Simulation summary

We ran r2SCAN molecular dynamics on the recoil ejection of F from the surface of pristine Al(110) after an uptake of 1.1 F atoms nm⁻² (T = 0 K, cell area A = 0.90 nm², E<sub>recoil</sub> = 6.581 eV, outward and ⊥ surface, outermost F bound to 1 surface Al, single trajectory) (remark: the fragment may still share charge with the slab where its flight was stopped) and found that its force pulling the F back (at 74.97 fs) is 0.21 eV/Å.
When the recoil ejection of F from the surface of fluorinated monoclinic HfO<sub>2</sub>(-111) with 18.3 × 10¹⁴ F atoms/cm² (outermost F held by 1 F-Hf bond to the surface, knocked at 50° to the outward normal with a random open azimuth, 11.14 eV recoil, single trajectory, 1.31 nm² slab cell, 0 K) is calculated with r2SCAN molecular dynamics, the force pulling the F back (at 7.96 fs) is 3.23 eV/Å, the force pulling the F back (at 18.35 fs) is 1.38 eV/Å, the force pulling the F back (at 30.29 fs) is 0.62 eV/Å, the force pulling the F back (at 43.11 fs) is 0.39 eV/Å and the force pulling the F back (at 57.76 fs) is 0.14 eV/Å.